When the reaction GeCl2(g) → GeCl2* (addition to dangling bonds; the Ge atom bridges the two sites) at two bonded surface atoms (bare Si and bare Si) on H/Si(110) surface, H-covered everywhere but the reaction site (surface supercell of 1.25 nm²) is calculated with r2SCAN+rVV10 (remark: not checked against measurements; one of the step's bonds has already formed), the precursor-state adsorption energy before reaction (negative = bound) is -0.99 eV.
We ran RPBE//r2SCAN+rVV10 on the reaction O-H* + SiMe3(NC4H8) → O-SiMe3* + pyrrolidine (first ligand exchange) on amorphous SiO2 with 4.1 OH/nm² (surface supercell of 1.45 nm²) (remark: not checked against measurements; one patch of a glass that a learned potential made) and found that its precursor-state adsorption energy before reaction (negative = bound) is -0.14 eV, its overall reaction energy, from separated reactants to separated products is -0.58 eV, its reaction energy from separated reactants to adsorbed products, before desorption is -0.80 eV and its desorption energy of the gaseous product is 0.22 eV.